transition-state theory on HSE06-D3(BJ)//r2SCAN+rVV10 with a CCSD(T) cluster correction gives the etch step (*Si)(*SiH)2Si(OH) + HF(g) → (*Si)(*SiH)SiF(OH) + *SiH2 (HF breaking the Si-Si chain bond) on Si(110) surface with each topmost Si atom bonded to one H atom (1.25 nm² cell) (remark: r2SCAN+rVV10 missed its lab check on barriers) a log10 of the rate of crossing the barrier in s⁻¹ (from the gas at 1 Torr, per free site, 25 °C) of -26.8, a log10 of the rate of crossing the barrier in s⁻¹ (from the gas at 1 Torr, per free site, 250 °C) of -14.2, a log10 of the rate of crossing the barrier in s⁻¹ (from the gas at 1 Torr, per free site, 600 °C) of -7.3, a log10 of the rate constant of crossing the barrier in s⁻¹ (from the adsorbed state, 25 °C) of -23.3, a log10 of the rate constant of crossing the barrier in s⁻¹ (from the adsorbed state, 250 °C) of -8.2 and a log10 of the rate constant of crossing the barrier in s⁻¹ (from the adsorbed state, 600 °C) of -0.2.
transition-state theory on r2SCAN+rVV10 predicts that the ligand transfer F* + SiCl4 → Cl* + SiFCl3, which hands Cl to a top Si atom (originally bonded to 3 O and 1 F) on amorphous SiO2 with 4.1 F per nm² (1.45 nm² cell) (remark: this method missed its lab check on barriers; one patch of a glass that a learned potential made) has a log10 of the rate of crossing the barrier in s⁻¹ (from the gas at 1 Torr, per free site, 150 °C) of -18.8, a log10 of the rate of crossing the barrier in s⁻¹ (from the gas at 1 Torr, per free site, 250 °C) of -15.0, a log10 of the rate of crossing the barrier in s⁻¹ (from the gas at 1 Torr, per free site, 350 °C) of -12.4, a log10 of the rate constant of crossing the barrier in s⁻¹ (from the adsorbed state, 150 °C) of -13.4, a log10 of the rate constant of crossing the barrier in s⁻¹ (from the adsorbed state, 250 °C) of -8.6 and a log10 of the rate constant of crossing the barrier in s⁻¹ (from the adsorbed state, 350 °C) of -5.3.
transition-state theory on rev-vdW-DF2//r2SCAN+rVV10 predicts that the reaction GeH3(g) + H* → GeH4(g) (abstraction by a radical) at a surface Ge atom on H/Ge(111) (1.25 nm² cell) (remark: r2SCAN+rVV10 missed its lab check on barriers) has a log10 of the rate of crossing the barrier in s⁻¹ (from the gas at 1 Torr, per free site, 300 °C) of 3.7, a log10 of the rate of crossing the barrier in s⁻¹ (from the gas at 1 Torr, per free site, 400 °C) of 3.8 and a log10 of the rate of crossing the barrier in s⁻¹ (from the gas at 1 Torr, per free site, 500 °C) of 3.9.
transition-state theory on RPBE//r2SCAN+rVV10 gives the reaction SiH4(g) → SiH3* + H* (dissociative adsorption) at the two atoms of one dimer (bare Si and bare Si) on bare Si0.5Ge0.5(001)-2×1 surface, epitaxially strained to silicon (−2.0%) (2.36 nm² cell) (remark: r2SCAN+rVV10 missed its lab check on barriers; one random arrangement of the alloy) a log10 of the rate of crossing the barrier in s⁻¹ (from the gas at 1 Torr, per free site, 400 °C) of -0.8, a log10 of the rate of crossing the barrier in s⁻¹ (from the gas at 1 Torr, per free site, 600 °C) of 0.1, a log10 of the rate of crossing the barrier in s⁻¹ (from the gas at 1 Torr, per free site, 800 °C) of 0.7 and a log10 of the rate of crossing the barrier in s⁻¹ (from the gas at 1 Torr, per free site, 1000 °C) of 1.2.
transition-state theory on r2SCAN+rVV10 gives the reaction SiH2Cl2(g) → SiHCl2* + H* (dissociative adsorption; SiHCl2 goes to the C atom and H to the Si atom) at an atom of a step's edge and the lower terrace's nearest (bare C and bare Si) on otherwise H-covered 4H-SiC(0001) with bilayer steps (2.62 nm² cell) (remark: this method missed its lab check on barriers; a barrierless path may exist; a lower path may exist) a log10 of the rate of crossing the barrier in s⁻¹ (from the gas at 1 Torr, per free site, 1100 °C) of 2.2, a log10 of the rate of crossing the barrier in s⁻¹ (from the gas at 1 Torr, per free site, 1350 °C) of 2.2, a log10 of the rate of crossing the barrier in s⁻¹ (from the gas at 1 Torr, per free site, 1600 °C) of 2.2 and a log10 of the rate constant of crossing the barrier in s⁻¹ (from the adsorbed state, 1100 °C) of 11.9.
transition-state theory on rev-vdW-DF2//r2SCAN+rVV10 predicts that the etch step CHF3(g) → CHF2 (on 3 Mo) + F (on 3 Mo) (CHF3 breaking its C-F bond) on bare molybdenum (110) facet (1.12 nm² cell) (remark: not checked against measurements) has a log10 of the rate of crossing the barrier in s⁻¹ (from the gas at 1 Torr, per free site, 25 °C) of -8.9, a log10 of the rate of crossing the barrier in s⁻¹ (from the gas at 1 Torr, per free site, 250 °C) of -3.7, a log10 of the rate of crossing the barrier in s⁻¹ (from the gas at 1 Torr, per free site, 600 °C) of -0.7, a log10 of the rate constant of crossing the barrier in s⁻¹ (from the adsorbed state, 25 °C) of -0.5 and a log10 of the rate constant of crossing the barrier in s⁻¹ (from the adsorbed state, 250 °C) of 5.3.
transition-state theory on ωB97M-V//r2SCAN+rVV10 predicts that the reaction NH3(g) → NH2* + H* (dissociative adsorption; NH2 goes to the Ga atom and H to the N atom) at two bonded surface atoms (bare Ga and bare N) on GaN (10-10) (clean, 1 Sc in nearest like top-layer site not bonded to reaction site) (1.32 nm² cell) (remark: r2SCAN+rVV10 missed its lab check on barriers) has a log10 of the rate of crossing the barrier in s⁻¹ (from the gas at 1 Torr, per free site, 1100 °C) of 4.8.